ωB97X-D3(BJ) gives the gas-phase oxidative-addition pathway from Ru(CO)$_4$ + H$_2$ to RuH$_2$(CO)$_4$ a 298 K reaction entropy at 1 bar of -127.2 J/(mol K) and a ΔZPVE from reactants to products of 17.3 kJ/mol.

ωB97X-D3(BJ) predicts that the reaction SiF$_4$(g) + SiH$_4$(g) → SiH$_3$SiF$_3$(g) + HF(g) has a 298 K reaction entropy at 1 bar of 24.0 J/(mol K) and a ΔZPVE from reactants to products of -0.3 kJ/mol.

ωB97X-D3(BJ) predicts that the gas-phase reaction HfI4 + Si(OH)3(Si(OH)3) → Hf(Si(OH)3)I3 + SiI(OH)3 (second reactant: a molecular model of an oxygen vacancy, which is an Si-Si bond; surface modeled: silica) (remark: the pair has a much lower bound form, so the molecule may stay on the site instead; the new group bends back onto the metal, which a surface may not allow) has a 298 K reaction entropy at 1 bar of 28.2 J/(mol K) and a ΔZPVE from reactants to products of -2.2 kJ/mol.

ωB97X-D3(BJ) gives the gas-phase silylation Ir(acac)(CO)2 + SiH2Cl2 → Ir(SiHCl2)(CO)2 + Hacac (Hacac: acetylacetone (enol), acac: acetylacetonate) a 298 K reaction entropy at 1 bar of 36.0 J/(mol K) and a ΔZPVE from reactants to products of 2.3 kJ/mol.